Simulation summary

| Compound | Symmetry | Case | Functional | Result | observed |
|---|---|---|---|---|---|
| GaIr2Hf | I4/mmm | - | HSE06 | lowest optical phonon frequency at Γ (imaginary shown as negative) 127.1 cm⁻¹ | - |
| Ba2In2O5 (barium indate) | C2/m | - | PBEsol | lowest optical phonon frequency at Γ (imaginary shown as negative) 83.89 cm⁻¹; mean clamped-ion dielectric constant 4.600; mean κ_lat (T = 300 K) 2.462 W/m-K; average κ_L at 300 K (isotopically pure) 2.463 W/m-K; static refractive index n(0) averaged over directions 2.145 | - |
| SnBaS2 | Pm | - | PET-MAD-S 1.6 (machine-learned potential) | lowest optical phonon frequency at Γ (imaginary shown as negative) 62.82 cm⁻¹; mean κ_lat (T = 300 K) 2.101 W/m-K; average κ_L at 300 K (isotopically pure) 2.126 W/m-K | - |
| Zn2Rh3Sb | P-3m1 | +3% uniaxial strain along [11-20] | PET-OMat-S (machine-learned potential) | lowest optical phonon frequency at Γ (imaginary shown as negative) 87.01 cm⁻¹ | - |
| Zn3Hg2MgS6 | P3m1 | - | PET-OMAD-S+D3(BJ) (machine-learned potential) | lowest optical phonon frequency at Γ (imaginary shown as negative) 19.05 cm⁻¹; mean κ_lat (T = 300 K) 1.821 W/m-K; lattice contribution to the thermal conductivity normal to the c axis at 300 K 2.529 W/m-K; c-axis lattice thermal conductivity at 300 K 0.407 W/m-K; average κ_L at 300 K (isotopically pure) 1.876 W/m-K | - |
| orthorhombic ZnSiN2 | Pna21 | +1% biaxial strain in the (001) plane | r²SCAN+D3(BJ) | lowest optical phonon frequency at Γ (imaginary shown as negative) 144.2 cm⁻¹; mean clamped-ion dielectric constant 4.796; static refractive index n(0) averaged over directions 2.190 | ZnSiN2 (Pna21): refractive index 2.205 (film, at 676.4 nm, along c, TE max guided mode, assumed to be n_z) |
| Ni2PdRuGe2 | P4mm | - | PBEsol | lowest optical phonon frequency at Γ (imaginary shown as negative) 106.8 cm⁻¹; basal-plane ρ_e-ph at 300 K 66.36 micro-ohm cm; c-axis electron-phonon resistivity at 300 K 64.41 micro-ohm cm; electron-phonon coupling constant λ 0.399; electronic mean free path ℓ at 300 K 3.450 nm | - |
| Ag5Y | P4/mmm | - | HSE06 | lowest optical phonon frequency at Γ (imaginary shown as negative) 69.11 cm⁻¹ | - |
| Bi2MgO4 | C2/m | - | PBEsol | lowest optical phonon frequency at Γ (imaginary shown as negative) 62.80 cm⁻¹; mean clamped-ion dielectric constant 5.416; static refractive index n(0) averaged over directions 2.327 | - |
| wurtzite-derived beryllium silicon nitride | - | - | HISS | lowest optical phonon frequency at Γ (imaginary shown as negative) 312.6 cm⁻¹ | - |
| AlLiC2O6 | R-3 | - | PET-OMat-S (machine-learned potential) | lowest optical phonon frequency at Γ (imaginary shown as negative) 204.7 cm⁻¹ | - |
| Zr8AlIn | P4/m | - | PBEsol | lowest optical phonon frequency at Γ (imaginary shown as negative) 88.46 cm⁻¹ | - |